First-principles data

a-InZnO (In:Zn = 1:2), Zn atom (neighbours O at 1.96, 2.02, 2.02 and 2.07 Å; nearest metal Zn at 3.17 Å; 2.24 Å from the defect) at interstitial H (charge +1; as a hydroxyl; nearest metals Zn at 2.2 Å, Zn at 2.5 Å, In at 2.6 Å, In at 2.6 Å and In at 2.8 Å); HSE06 on r2SCAN geometries (remark: such values missed their lab check; a learned potential made the glass); QCC C_Q for Zn-67: -14.5 MHz; electric-field-gradient (EFG) asymmetry η: 0.84
a-GaZnO (Ga:Zn = 1:5), Zn atom (bonded to 4 O; 3.12 Å from the defect) at an O vacancy holding one H (charge +1; as H on metal; the missing O was bonded to 1 Ga and 2 Zn; nearest metals Zn at 1.7 Å, Zn at 1.9 Å, Ga at 2.4 Å, Zn at 2.8 Å and Zn at 2.8 Å); HSE06 on r2SCAN geometries (remark: such values missed their lab check; a learned potential made the glass); QCC C_Q for Zn-67: 28.6 MHz